DFT results

r²SCAN run on Fe₃Mn₃Si₂P (space group P-62m) finished: calculated band gap E_g = 0.0 eV
r2SCAN+rVV10 run on Bi₃GaCs₆ (space group P2₁/m) finished: magnetization M = 0.0 μ_B/atom
r²SCAN run on WMn5Al2 (space group P4/mmm) finished: magnetization M = 0.0 μ_B/atom
r²SCAN run on SrPbSe₂O₈(001) slab (space group I-4) finished: specific surface energy = 0.4 J m-2
HSE06 run on BeSi₂O₅ (space group C2/m) finished: calculated band gap E_g = 7.4 eV
r²SCAN run on Fe2NiCu (space group P4/mmm) finished: shear modulus G = 78 GPa, Young's modulus E = 205 GPa
r²SCAN run on Ir₂Ba₂S₅ (space group P2₁/m) finished: magnetization M = 0.0 μ_B/atom
r²SCAN run on GaNi(201) slab (space group P2₁3), spin polarization neglected finished: work function φ = 4.7 eV
HSE06 run on RuTiBiO₆ (space group P312) finished: calculated band gap E_g = 1.5 eV
r²SCAN run on Al₂NdLaO₆ (space group I-42m) (remark: 4f moments left out) finished: magnetization M = 0.0 μ_B/atom
r2SCAN+rVV10 run on TaRuO₅ (space group P-1) finished: calculated band gap E_g = 0.8 eV
r2SCAN+rVV10 run on HfTe₅ (space group P-3m1), spin polarization neglected finished: ρ = 6.93 g/cm3, cohesive energy per atom = 3.63 eV/atom, electronic density of states at the Fermi level N(E_F) = 0.103 per eV per atom [measured: HfTe5 (Cmcm): density 6.806 g/cm³ (298 K, pycnometry)]